Relaxed structures from a DFT study of Ca on Ga's site next to Mn on Ga's site in GaN (P63mc)

They can include metastable forms and reference structures, such as a clean host or a free molecule. Learned potentials proposed many of the starting structures, and made any amorphous part.

A periodic cell (CaGa148MnN150, charge +1, net moment 2 μB), relaxed in r2SCAN:
300
Lattice="15.919 0 0 -7.9595 13.7863 0 0 0 15.5531" pbc="T T T"
Ga 3.232 1.802 0.008
Ga 6.386 1.839 0.008
Ga 9.53 1.839 0.008
Ga 12.685 1.802 0.008
Ga 4.787 4.597 0.005
Ga 7.958 4.599 0.002
Ga 11.129 4.597 0.005
Ga -3.209 7.377 0.009
Ga -0.001 7.378 0.008
Ga 3.206 7.377 0.009
Ga 6.372 7.352 0.004
Ga 9.544 7.352 0.004
Ga -4.773 10.094 0.006
Ga -1.595 10.116 0.002
Ga 1.592 10.116 0.002
Ga 4.771 10.094 0.006
Ga 7.958 10.108 0.003
Ga -6.336 12.833 0.003
Ga 6.333 12.833 0.003
Ga -0.001 12.868 0.001
N -1.578 4.588 1.92
N 1.575 4.588 1.92
N 3.187 1.832 1.959
N 6.37 1.839 1.959
N 9.547 1.839 1.959
N 12.729 1.832 1.959
N 4.77 4.593 1.952
N 7.958 4.595 1.953
N 11.147 4.593 1.952
N -3.185 7.35 1.956
N 3.183 7.35 1.956
N 6.366 7.349 1.954
N 9.55 7.349 1.954
N -0.001 7.353 1.952
N -4.775 10.101 1.957
N -1.594 10.108 1.953
N 1.591 10.108 1.953
N 4.772 10.101 1.957
N 7.958 10.106 1.956
N -6.365 12.859 1.96
N -3.185 12.865 1.953
N -0.001 12.867 1.953
N 3.182 12.865 1.953
N 6.362 12.859 1.96
N -0.001 1.834 2.172
Ga 1.593 0.908 2.631
Ga 4.779 0.915 2.599
Ga 7.958 0.917 2.598
Ga 11.137 0.915 2.599
Ga 14.323 0.908 2.63
Ga -0.001 3.666 2.643
Ga 3.18 3.665 2.588
Ga 6.367 3.674 2.595
Ga 9.549 3.674 2.595
Ga 12.737 3.665 2.588
Ga -1.592 6.434 2.59
Ga 1.589 6.434 2.59
Ga 4.776 6.432 2.596
Ga 7.958 6.432 2.595
Ga 11.14 6.432 2.596
Ga -3.184 9.191 2.598
Ga -0.001 9.196 2.595
Ga 3.181 9.191 2.598
Ga 6.367 9.189 2.595
Ga 9.549 9.189 2.595
Ga -4.776 11.943 2.597
Ga -1.593 11.949 2.592
Ga 1.591 11.949 2.592
Ga 4.773 11.943 2.597
Ga 7.958 11.948 2.596
N 7.958 0.918 4.549
N 3.178 3.676 4.543
N 6.366 3.677 4.547
N 9.55 3.677 4.547
N 12.739 3.676 4.543
N -1.595 6.433 4.541
N 1.592 6.433 4.541
N 4.774 6.432 4.547
N 7.958 6.432 4.546
N 11.142 6.432 4.547
N -3.183 9.189 4.548
N -0.001 9.19 4.546
N 3.181 9.189 4.548
N 6.366 9.188 4.547
N 9.551 9.188 4.547
N -1.592 11.947 4.545
N 1.59 11.947 4.545
N 1.611 0.905 4.587
N 4.778 0.919 4.551
N 11.138 0.919 4.551
N 14.305 0.905 4.587
N -0.001 3.7 4.588
N -4.774 11.943 4.551
N 4.771 11.943 4.551
N 7.958 11.948 4.554
Ga -0.001 1.83 5.162
Ga 3.189 1.836 5.196
Ga 6.369 1.838 5.185
Ga 9.548 1.838 5.185
Ga 12.727 1.836 5.196
Ga -1.6 4.602 5.197
Ga 1.597 4.602 5.197
Ga 4.774 4.595 5.181
Ga 7.958 4.596 5.185
Ga 11.142 4.595 5.181
Ga -3.187 7.354 5.182
Ga -0.001 7.353 5.179
Ga 3.184 7.354 5.182
Ga 6.368 7.352 5.184
Ga 9.549 7.352 5.184
Ga -4.777 10.107 5.185
Ga -1.593 10.111 5.184
Ga 1.591 10.111 5.184
Ga 4.774 10.107 5.185
Ga 7.958 10.108 5.183
Ga -6.365 12.858 5.199
Ga -3.184 12.865 5.184
Ga -0.001 12.866 5.184
Ga 3.182 12.865 5.184
Ga 6.362 12.858 5.199
N -0.001 1.837 7.135
N 6.368 1.84 7.138
N 9.549 1.84 7.138
N 4.775 4.597 7.137
N 7.958 4.597 7.138
N 11.141 4.597 7.137
N -3.185 7.354 7.137
N -0.001 7.355 7.137
N 3.182 7.354 7.137
N 6.366 7.352 7.137
N 9.55 7.352 7.137
N -4.777 10.109 7.138
N -1.593 10.111 7.138
N 1.591 10.111 7.138
N 4.775 10.109 7.138
N 7.958 10.106 7.136
N -3.184 12.867 7.138
N -0.001 12.868 7.138
N 3.181 12.867 7.138
N 3.185 1.842 7.154
N 12.731 1.842 7.154
N -1.598 4.601 7.151
N 1.596 4.601 7.151
N -6.368 12.865 7.154
N 6.365 12.865 7.154
Ga -0.001 3.672 7.747
Ga 1.587 0.92 7.773
Ga 4.78 0.916 7.774
Ga 7.958 0.919 7.774
Ga 11.136 0.917 7.773
Ga 14.329 0.92 7.773
Ga 3.19 3.679 7.773
Ga 6.368 3.677 7.773
Ga 9.548 3.677 7.773
Ga 12.727 3.679 7.773
Ga -1.595 6.443 7.77
Ga 1.592 6.443 7.77
Ga 4.777 6.436 7.772
Ga 7.958 6.435 7.774
Ga 11.14 6.436 7.772
Ga -3.186 9.194 7.773
Ga -0.001 9.197 7.771
Ga 3.183 9.194 7.773
Ga 6.367 9.191 7.774
Ga 9.549 9.191 7.774
Ga -4.773 11.946 7.776
Ga 4.77 11.946 7.776
Ga 7.958 11.941 7.775
Ga -1.592 11.95 7.775
Ga 1.59 11.95 7.775
N 1.583 0.928 9.749
N 4.778 0.919 9.726
N 7.958 0.921 9.727
N 11.138 0.919 9.726
N 14.334 0.928 9.749
N -0.001 3.677 9.718
N 3.181 3.684 9.736
N 6.364 3.679 9.73
N 9.552 3.679 9.73
N 12.735 3.684 9.736
N -1.591 6.44 9.735
N 1.589 6.44 9.735
N 4.775 6.436 9.728
N 7.958 6.435 9.729
N 11.142 6.436 9.728
N -3.184 9.193 9.728
N -0.001 9.196 9.727
N 3.182 9.193 9.728
N 6.367 9.191 9.728
N 9.55 9.191 9.728
N -4.774 11.949 9.728
N 4.771 11.949 9.728
N 7.958 11.943 9.725
N -1.593 11.951 9.729
N 1.59 11.951 9.729
Ga -1.59 4.602 10.31
Ga 1.588 4.602 10.31
Ga 3.195 1.839 10.353
Ga 6.369 1.84 10.364
Ga 9.547 1.84 10.364
Ga 12.722 1.839 10.353
Ga -0.001 1.851 10.357
Ga 4.779 4.602 10.364
Ga 7.958 4.598 10.364
Ga 11.137 4.602 10.364
Ga -3.192 7.359 10.36
Ga -0.001 7.369 10.362
Ga 3.19 7.359 10.36
Ga 6.368 7.356 10.366
Ga 9.548 7.356 10.366
Ga -4.779 10.111 10.364
Ga -1.595 10.116 10.365
Ga 1.592 10.116 10.365
Ga 4.776 10.111 10.364
Ga 7.958 10.108 10.369
Ga -6.371 12.858 10.355
Ga -3.184 12.868 10.368
Ga -0.001 12.87 10.367
Ga 3.182 12.868 10.368
Ga 6.368 12.858 10.355
N 3.203 1.849 12.296
N 6.37 1.844 12.316
N 9.546 1.844 12.316
N 12.713 1.849 12.296
N -1.521 4.579 12.32
N 1.518 4.579 12.32
N 4.756 4.6 12.321
N 7.958 4.599 12.319
N 11.16 4.6 12.321
N -3.182 7.346 12.316
N 3.18 7.346 12.316
N -0.001 7.366 12.318
N 6.364 7.351 12.32
N 9.552 7.351 12.32
N -4.779 10.107 12.316
N -1.596 10.113 12.319
N 1.593 10.113 12.319
N 4.776 10.107 12.316
N 7.958 10.11 12.322
N -6.377 12.864 12.299
N -3.189 12.87 12.322
N -0.001 12.87 12.32
N 3.186 12.87 12.322
N 6.375 12.864 12.299
N -0.001 1.966 12.42
Mn -0.001 3.74 12.902
Ga 1.676 0.883 12.975
Ga 4.794 0.916 12.966
Ga 7.958 0.921 12.961
Ga 11.122 0.916 12.966
Ga 14.24 0.883 12.975
Ga 3.202 3.651 12.969
Ga 6.368 3.675 12.961
Ga 9.548 3.675 12.961
Ga 12.715 3.651 12.969
Ga 4.778 6.439 12.965
Ga 7.958 6.436 12.961
Ga 11.138 6.439 12.965
Ga -1.586 6.483 12.971
Ga 1.584 6.483 12.971
Ga -3.187 9.199 12.96
Ga -0.001 9.215 12.962
Ga 3.184 9.199 12.96
Ga 6.368 9.191 12.963
Ga 9.548 9.191 12.963
Ga -4.775 11.943 12.967
Ga 4.772 11.943 12.967
Ga 7.958 11.947 12.968
Ga -1.593 11.953 12.962
Ga 1.591 11.953 12.962
N -0.001 4.014 14.614
N 1.799 0.795 14.846
N 14.117 0.795 14.846
N 4.827 0.916 14.912
N 7.958 0.918 14.911
N 11.089 0.916 14.912
N 3.18 3.67 14.909
N 6.368 3.678 14.912
N 9.548 3.678 14.912
N 12.737 3.67 14.909
N 4.776 6.432 14.915
N 7.958 6.432 14.912
N 11.14 6.432 14.915
N -1.611 6.485 14.907
N 1.608 6.485 14.907
N -3.181 9.191 14.909
N -0.001 9.2 14.911
N 3.179 9.191 14.909
N 6.367 9.184 14.915
N 9.55 9.184 14.915
N -4.751 11.905 14.912
N -1.588 11.946 14.912
N 1.585 11.946 14.912
N 4.748 11.905 14.912
N 7.958 11.945 14.917
Ca -0.001 1.899 15.495
Ga -1.659 4.675 15.536
Ga 1.656 4.675 15.536
Ga -3.181 12.861 15.551
Ga 3.178 12.862 15.551

A periodic cell (CaGa148MnN150, net moment 3 μB), relaxed in r2SCAN:
300
Lattice="15.919 0 0 -7.9595 13.7863 0 0 0 15.5531" pbc="T T T"
Ga 6.399 1.847 0.007
Ga 9.539 1.842 0.005
Ga 4.782 4.606 0.004
Ga 7.963 4.6 0.002
Ga 11.146 4.593 0.001
Ga 1.59 4.653 0
Ga 9.549 7.347 0.002
Ga -3.193 7.361 0.005
Ga 3.194 7.37 0.007
Ga 6.371 7.35 0.003
Ga -4.768 10.078 0.007
Ga -1.592 10.108 0
Ga 1.59 10.111 0
Ga 4.765 10.092 0.007
Ga 7.954 10.099 0.004
Ga 6.316 12.839 0
Ga 0.002 12.867 0
N 3.173 1.831 1.918
N -6.367 12.879 1.918
N -3.185 12.868 1.949
N 6.368 1.841 1.957
N 9.545 1.84 1.959
N 12.728 1.837 1.958
N -1.595 4.602 1.958
N 1.59 4.603 1.957
N 4.774 4.595 1.955
N 7.959 4.597 1.955
N 11.142 4.596 1.956
N -3.189 7.357 1.959
N -0.002 7.355 1.953
N 3.186 7.356 1.96
N 6.368 7.352 1.956
N 9.549 7.352 1.955
N -4.778 10.108 1.957
N -1.595 10.111 1.954
N 1.59 10.111 1.954
N 4.774 10.106 1.96
N 7.959 10.111 1.955
N -0.003 12.869 1.954
N 3.181 12.867 1.953
N 6.36 12.864 1.957
N -0.001 1.838 2.161
Ga 1.587 0.921 2.632
Ga 4.773 0.92 2.585
Ga 7.959 0.919 2.597
Ga 11.141 0.92 2.594
Ga 14.322 0.921 2.624
Ga -0.004 3.679 2.624
Ga 3.174 3.676 2.583
Ga 6.368 3.679 2.595
Ga 9.552 3.677 2.594
Ga 12.739 3.674 2.592
Ga -1.594 6.434 2.594
Ga 1.591 6.438 2.596
Ga 4.774 6.435 2.595
Ga 7.959 6.434 2.595
Ga 11.142 6.432 2.594
Ga -3.184 9.191 2.597
Ga -0.001 9.191 2.591
Ga 3.181 9.192 2.597
Ga 6.366 9.191 2.595
Ga 9.549 9.189 2.595
Ga -4.778 11.95 2.585
Ga -1.592 11.948 2.592
Ga 1.591 11.949 2.591
Ga 4.772 11.947 2.596
Ga 7.955 11.956 2.583
N 4.775 0.921 4.54
N 7.957 0.919 4.549
N 11.138 0.919 4.55
N 3.182 3.672 4.542
N 6.368 3.677 4.547
N 9.55 3.677 4.547
N -1.595 6.438 4.55
N 4.776 6.434 4.547
N 7.959 6.434 4.547
N 11.142 6.434 4.547
N -3.185 9.193 4.549
N -0.002 9.193 4.545
N 3.181 9.192 4.549
N 6.367 9.19 4.547
N 9.551 9.19 4.547
N -4.778 11.947 4.54
N -1.595 11.949 4.545
N 1.589 11.948 4.545
N 7.962 11.952 4.542
N 1.613 0.907 4.583
N 14.308 0.908 4.584
N 0 3.698 4.584
N 12.736 3.676 4.552
N 1.593 6.438 4.55
N 4.772 11.945 4.55
Ga -0.002 1.839 5.165
Ga 3.19 1.839 5.198
Ga 6.367 1.839 5.182
Ga 9.549 1.839 5.185
Ga 12.728 1.838 5.197
Ga -1.595 4.601 5.197
Ga 1.593 4.601 5.194
Ga 4.774 4.595 5.18
Ga 7.96 4.596 5.185
Ga 11.144 4.595 5.183
Ga -3.186 7.354 5.185
Ga -0.002 7.354 5.184
Ga 3.184 7.355 5.184
Ga 6.368 7.352 5.184
Ga 9.551 7.352 5.185
Ga -4.777 10.11 5.182
Ga -1.593 10.111 5.185
Ga 1.589 10.111 5.184
Ga 4.774 10.109 5.184
Ga 7.959 10.111 5.18
Ga -6.366 12.861 5.198
Ga -3.187 12.868 5.18
Ga -0.001 12.867 5.185
Ga 3.181 12.867 5.184
Ga 6.363 12.863 5.194
N 0.003 1.836 7.139
N 6.367 1.838 7.137
N 9.55 1.839 7.138
N 1.596 4.598 7.15
N 4.778 4.597 7.134
N 7.96 4.596 7.138
N 11.141 4.596 7.136
N -3.185 7.353 7.138
N -0.001 7.355 7.137
N 3.185 7.354 7.137
N 6.368 7.352 7.137
N 9.551 7.352 7.138
N -4.776 10.11 7.137
N -1.593 10.111 7.138
N 1.59 10.111 7.138
N 4.775 10.108 7.137
N 7.959 10.107 7.134
N -3.186 12.868 7.137
N -0.002 12.867 7.138
N 3.181 12.866 7.137
N 6.367 12.862 7.15
N 3.188 1.84 7.152
N 12.734 1.838 7.151
N -1.593 4.597 7.151
N -6.367 12.862 7.152
Ga 1.591 0.919 7.774
Ga 4.78 0.918 7.778
Ga 7.96 0.919 7.774
Ga 11.14 0.917 7.776
Ga 14.332 0.92 7.776
Ga 0.002 3.671 7.776
Ga 3.189 3.682 7.775
Ga 6.369 3.678 7.774
Ga 9.552 3.677 7.776
Ga 12.731 3.678 7.776
Ga -1.592 6.437 7.776
Ga 1.592 6.439 7.774
Ga 4.776 6.435 7.773
Ga 7.96 6.433 7.776
Ga 11.143 6.432 7.776
Ga -3.184 9.19 7.774
Ga -0.001 9.192 7.777
Ga 3.182 9.192 7.775
Ga 6.366 9.189 7.773
Ga 9.55 9.189 7.774
Ga -4.773 11.945 7.778
Ga -1.592 11.948 7.775
Ga 1.59 11.948 7.777
Ga 4.77 11.945 7.774
Ga 7.957 11.94 7.775
N 1.6 0.914 9.745
N 4.78 0.919 9.735
N 7.961 0.919 9.728
N 11.142 0.916 9.727
N 14.338 0.919 9.744
N 0.006 3.667 9.744
N 3.192 3.683 9.727
N 6.37 3.678 9.728
N 9.553 3.676 9.729
N 12.733 3.677 9.724
N -1.59 6.436 9.727
N 1.591 6.441 9.724
N 4.776 6.436 9.726
N 7.96 6.433 9.729
N 11.144 6.432 9.729
N -3.184 9.189 9.728
N -0.002 9.192 9.73
N 3.181 9.192 9.727
N 6.366 9.189 9.726
N 9.551 9.188 9.728
N -4.774 11.944 9.735
N -1.594 11.949 9.73
N 1.589 11.948 9.73
N 4.769 11.944 9.724
N 7.958 11.938 9.727
Ga 0.009 1.832 10.377
Ga 6.375 1.842 10.366
Ga 9.554 1.839 10.367
Ga 12.731 1.841 10.357
Ga 3.197 1.851 10.352
Ga -1.597 4.597 10.357
Ga 1.601 4.607 10.357
Ga 4.784 4.602 10.369
Ga 7.963 4.595 10.368
Ga 11.144 4.594 10.371
Ga 9.553 7.349 10.368
Ga -3.183 7.35 10.367
Ga -0.001 7.355 10.37
Ga 3.185 7.356 10.366
Ga 6.368 7.352 10.367
Ga -4.776 10.101 10.366
Ga -1.593 10.109 10.368
Ga 1.59 10.111 10.369
Ga 4.773 10.107 10.366
Ga 7.957 10.099 10.369
Ga -6.373 12.849 10.352
Ga -3.182 12.866 10.37
Ga 0 12.868 10.368
Ga 3.181 12.866 10.37
Ga 6.362 12.854 10.357
N 6.374 1.844 12.318
N 9.553 1.84 12.318
N 12.734 1.843 12.299
N 3.202 1.884 12.322
N -1.597 4.593 12.299
N 1.616 4.62 12.297
N 4.791 4.61 12.321
N 7.965 4.595 12.321
N 11.147 4.593 12.323
N -3.185 7.35 12.318
N 9.554 7.348 12.321
N -0.002 7.355 12.322
N 3.189 7.359 12.317
N 6.371 7.35 12.319
N -4.778 10.101 12.318
N -1.596 10.112 12.32
N 1.589 10.111 12.321
N 4.773 10.102 12.317
N 7.954 10.089 12.321
N -6.399 12.828 12.322
N 6.358 12.834 12.297
N -3.192 12.871 12.323
N -0.004 12.869 12.32
N 3.181 12.867 12.322
N 0.065 1.8 12.399
Mn 1.657 0.881 12.886
Ga 4.796 0.92 12.965
Ga 7.966 0.92 12.961
Ga 11.143 0.92 12.966
Ga 14.279 0.868 12.961
Ga 0.02 3.744 12.961
Ga 3.193 3.717 12.962
Ga 6.374 3.682 12.962
Ga 9.556 3.676 12.963
Ga 12.742 3.672 12.964
Ga -1.593 6.433 12.966
Ga 4.779 6.444 12.962
Ga 7.962 6.432 12.96
Ga 11.146 6.429 12.963
Ga 1.597 6.451 12.965
Ga -3.182 9.184 12.961
Ga -0.002 9.193 12.963
Ga 3.181 9.192 12.962
Ga 6.36 9.182 12.962
Ga 9.549 9.182 12.962
Ga -4.767 11.93 12.965
Ga -1.591 11.947 12.961
Ga 1.589 11.949 12.963
Ga 4.763 11.935 12.965
Ga 7.929 11.919 12.962
N 1.908 0.736 14.644
N 14.119 0.796 14.84
N 0.003 3.917 14.84
N 4.839 0.913 14.909
N 7.963 0.917 14.912
N 11.095 0.917 14.913
N 3.184 3.689 14.912
N 6.371 3.681 14.915
N 9.549 3.679 14.916
N 12.736 3.676 14.916
N 4.779 6.439 14.916
N 7.959 6.434 14.913
N 11.139 6.434 14.916
N -1.614 6.476 14.913
N 1.615 6.484 14.913
N -3.181 9.189 14.912
N -0.002 9.198 14.914
N 3.18 9.193 14.913
N 6.365 9.185 14.916
N 9.548 9.185 14.915
N -4.739 11.895 14.909
N -1.586 11.944 14.912
N 1.585 11.946 14.914
N 4.743 11.902 14.913
N 7.948 11.941 14.912
Ca 0.067 1.799 15.475
Ga 3.272 1.849 15.517
Ga 12.699 1.821 15.55
Ga -1.596 4.635 15.55
Ga -0.003 7.359 15.549
Ga -6.334 12.785 15.517
Ga 3.177 12.866 15.549
Ga -3.171 12.859 15.551

A periodic cell (CaGa148MnN150, charge -1, net moment 4 μB), relaxed in r2SCAN:
300
Lattice="15.919 0 0 -7.9595 13.7863 0 0 0 15.5531" pbc="T T T"
Ga 6.404 1.844 0.008
Ga 9.543 1.841 0.004
Ga 4.778 4.598 0.002
Ga 7.963 4.599 0.001
Ga 9.549 7.347 0.001
Ga -3.191 7.358 0.004
Ga 3.195 7.366 0.004
Ga 6.371 7.35 0.003
Ga -4.763 10.075 0.008
Ga -1.59 10.106 -0.001
Ga 1.592 10.109 -0.001
Ga 4.769 10.093 0.004
Ga 7.958 10.106 0.002
Ga 0.004 12.866 -0.001
N 3.19 1.834 1.946
N -6.361 12.863 1.946
N 6.376 1.841 1.962
N 9.549 1.84 1.959
N 12.732 1.835 1.951
N -1.591 4.599 1.951
N 1.593 4.601 1.953
N 4.778 4.596 1.957
N 7.961 4.597 1.956
N 11.144 4.595 1.953
N -3.187 7.353 1.959
N 0 7.353 1.951
N 3.188 7.355 1.959
N 6.37 7.351 1.957
N 9.551 7.35 1.956
N -4.774 10.101 1.962
N -1.592 10.109 1.955
N 1.592 10.109 1.954
N 4.775 10.104 1.959
N 7.96 10.107 1.957
N -3.181 12.865 1.954
N 0 12.867 1.955
N 3.183 12.866 1.951
N 6.363 12.863 1.953
N 0.007 1.834 2.156
Ga 1.597 0.915 2.626
Ga 4.78 0.918 2.592
Ga 7.963 0.918 2.598
Ga 11.146 0.92 2.589
Ga 14.329 0.919 2.616
Ga 0.001 3.673 2.616
Ga 3.178 3.674 2.584
Ga 6.369 3.677 2.595
Ga 9.554 3.677 2.592
Ga 12.742 3.672 2.584
Ga -1.592 6.43 2.589
Ga 1.592 6.433 2.59
Ga 4.776 6.433 2.594
Ga 7.96 6.433 2.594
Ga 11.144 6.431 2.592
Ga -3.182 9.188 2.598
Ga 0 9.189 2.59
Ga 3.183 9.191 2.596
Ga 6.368 9.19 2.594
Ga 9.551 9.188 2.595
Ga -4.774 11.944 2.592
Ga -1.591 11.947 2.592
Ga 1.593 11.948 2.59
Ga 4.776 11.947 2.59
Ga 7.959 11.953 2.584
N 4.78 0.919 4.548
N 11.138 0.918 4.545
N 3.183 3.674 4.545
N 6.369 3.677 4.548
N 9.55 3.677 4.546
N 12.735 3.676 4.544
N -1.594 6.438 4.545
N 1.594 6.438 4.546
N 4.776 6.434 4.547
N 7.959 6.433 4.548
N 11.142 6.434 4.546
N -0.001 9.192 4.545
N 3.182 9.192 4.548
N 6.367 9.189 4.547
N 9.551 9.189 4.548
N -4.774 11.944 4.548
N -1.592 11.948 4.547
N 1.59 11.947 4.545
N 4.772 11.944 4.546
N 7.961 11.949 4.545
N 1.614 0.906 4.582
N 7.959 0.918 4.55
N 14.308 0.907 4.578
N 0 3.698 4.578
N -3.183 9.191 4.55
Ga 0.001 1.837 5.161
Ga 3.19 1.838 5.197
Ga 6.368 1.838 5.186
Ga 9.55 1.838 5.183
Ga 12.729 1.838 5.19
Ga -1.595 4.6 5.19
Ga 1.594 4.6 5.19
Ga 4.774 4.595 5.182
Ga 7.96 4.595 5.186
Ga 11.144 4.594 5.18
Ga -3.185 7.353 5.183
Ga -0.001 7.353 5.181
Ga 3.184 7.354 5.183
Ga 6.367 7.352 5.185
Ga 9.551 7.352 5.186
Ga -4.776 10.109 5.186
Ga -1.592 10.11 5.185
Ga 1.59 10.11 5.184
Ga 4.774 10.109 5.183
Ga 7.959 10.111 5.182
Ga -6.365 12.861 5.197
Ga -3.185 12.867 5.185
Ga -0.001 12.866 5.185
Ga 3.182 12.867 5.181
Ga 6.364 12.862 5.19
N 0 1.837 7.131
N 3.186 1.84 7.149
N 6.366 1.839 7.139
N 9.547 1.839 7.136
N 12.728 1.84 7.141
N -1.598 4.6 7.141
N 1.596 4.601 7.142
N 4.777 4.598 7.134
N 7.958 4.596 7.139
N 11.138 4.598 7.133
N -3.187 7.355 7.136
N -0.002 7.356 7.134
N 3.184 7.355 7.136
N 6.367 7.352 7.138
N 9.549 7.353 7.139
N -4.778 10.11 7.139
N -1.594 10.112 7.139
N 1.589 10.111 7.137
N 4.774 10.108 7.136
N 7.958 10.107 7.134
N -6.369 12.864 7.149
N -3.186 12.868 7.14
N -0.003 12.867 7.139
N 3.179 12.866 7.134
N 6.365 12.861 7.142
Ga 1.587 0.921 7.784
Ga 4.775 0.92 7.783
Ga 7.957 0.92 7.777
Ga 11.139 0.918 7.774
Ga 14.327 0.92 7.769
Ga -0.001 3.675 7.769
Ga 3.186 3.68 7.776
Ga 6.366 3.678 7.778
Ga 9.55 3.677 7.776
Ga 12.73 3.679 7.772
Ga -1.594 6.437 7.774
Ga 1.59 6.438 7.774
Ga 4.774 6.434 7.776
Ga 7.958 6.434 7.778
Ga 11.142 6.434 7.776
Ga -3.186 9.192 7.777
Ga -0.002 9.192 7.777
Ga 3.182 9.192 7.776
Ga 6.366 9.191 7.776
Ga 9.549 9.191 7.778
Ga -4.777 11.948 7.783
Ga -1.595 11.95 7.78
Ga 1.589 11.949 7.777
Ga 4.77 11.946 7.774
Ga 7.957 11.944 7.776
N 1.587 0.921 9.745
N 4.775 0.92 9.734
N 7.956 0.919 9.728
N 11.133 0.916 9.722
N 14.319 0.916 9.72
N -0.002 3.684 9.72
N 3.188 3.685 9.721
N 6.366 3.679 9.73
N 9.549 3.677 9.728
N 12.727 3.68 9.717
N -1.594 6.443 9.722
N 1.59 6.445 9.722
N 4.774 6.437 9.727
N 7.958 6.434 9.73
N 11.141 6.435 9.728
N -3.186 9.193 9.728
N -0.004 9.194 9.729
N 3.18 9.193 9.727
N 6.364 9.19 9.727
N 9.548 9.19 9.73
N -4.778 11.948 9.734
N 1.586 11.949 9.729
N 4.765 11.944 9.722
N 7.954 11.939 9.721
N -1.597 11.951 9.732
Ga -0.018 1.848 10.381
Ga 6.367 1.841 10.372
Ga 9.548 1.839 10.368
Ga 12.726 1.841 10.354
Ga 3.186 1.852 10.373
Ga -1.6 4.602 10.354
Ga 1.595 4.603 10.355
Ga 4.775 4.6 10.374
Ga 7.958 4.596 10.37
Ga 11.142 4.596 10.37
Ga -3.186 7.354 10.368
Ga -0.003 7.355 10.37
Ga 3.182 7.355 10.368
Ga 6.365 7.354 10.369
Ga 9.55 7.353 10.37
Ga -4.779 10.109 10.372
Ga -1.596 10.112 10.37
Ga 1.589 10.111 10.369
Ga 4.772 10.109 10.368
Ga 7.955 10.107 10.374
Ga -6.379 12.858 10.373
Ga -3.19 12.87 10.377
Ga -0.004 12.869 10.37
Ga 3.18 12.868 10.37
Ga 6.362 12.86 10.355
N 6.381 1.843 12.32
N 9.546 1.841 12.317
N 12.705 1.847 12.291
N -0.033 1.857 12.322
N 3.241 1.899 12.317
N -1.616 4.617 12.291
N 1.61 4.618 12.293
N 4.789 4.615 12.324
N 7.961 4.597 12.322
N 11.138 4.598 12.321
N 9.55 7.35 12.322
N -3.189 7.355 12.317
N -0.003 7.357 12.321
N 3.186 7.359 12.318
N 6.368 7.352 12.321
N -4.774 10.095 12.32
N -1.595 10.112 12.322
N 1.589 10.111 12.321
N 4.771 10.104 12.318
N 7.949 10.088 12.324
N -6.392 12.787 12.317
N 6.357 12.839 12.293
N -3.191 12.871 12.328
N -0.004 12.868 12.322
N 3.178 12.867 12.321
Mn 1.649 0.886 12.911
Ga 14.285 0.897 12.931
Ga -0.002 3.723 12.931
Ga 4.785 0.929 12.97
Ga 7.963 0.921 12.963
Ga 11.137 0.922 12.963
Ga 3.188 3.704 12.964
Ga 6.369 3.679 12.962
Ga 9.552 3.676 12.961
Ga 12.738 3.674 12.953
Ga -1.598 6.437 12.963
Ga 1.593 6.441 12.962
Ga 4.777 6.442 12.963
Ga 7.959 6.433 12.96
Ga 11.143 6.433 12.961
Ga -3.184 9.186 12.963
Ga -0.003 9.193 12.963
Ga 3.181 9.192 12.962
Ga 6.36 9.185 12.963
Ga 9.549 9.188 12.962
Ga -4.78 11.934 12.97
Ga 1.589 11.949 12.963
Ga 4.769 11.943 12.962
Ga 7.938 11.93 12.964
Ga -1.597 11.95 12.964
N 1.923 0.727 14.753
N 14.114 0.793 14.82
N 0.003 3.923 14.82
N 4.86 0.911 14.917
N 7.971 0.916 14.914
N 11.095 0.916 14.912
N 3.188 3.679 14.92
N 6.374 3.681 14.917
N 9.549 3.679 14.915
N 12.736 3.676 14.909
N 4.781 6.437 14.918
N 7.959 6.433 14.914
N 11.139 6.433 14.915
N -1.614 6.476 14.912
N 1.617 6.482 14.912
N -3.176 9.182 14.914
N 0.001 9.196 14.914
N 3.182 9.192 14.913
N 6.367 9.184 14.918
N 9.55 9.182 14.917
N -4.727 11.878 14.916
N -1.58 11.941 14.915
N 1.588 11.944 14.914
N 4.746 11.901 14.912
N 7.959 11.942 14.92
Ca 0.066 1.799 15.458
Ga 3.27 1.819 15.536
Ga 12.705 1.818 15.538
Ga -1.59 4.631 15.538
Ga 1.592 4.641 15.541
Ga 11.149 4.592 15.55
Ga 0 7.354 15.545
Ga -6.309 12.802 15.536
Ga 6.328 12.843 15.541
Ga -3.172 12.86 15.548
Ga 3.182 12.866 15.545
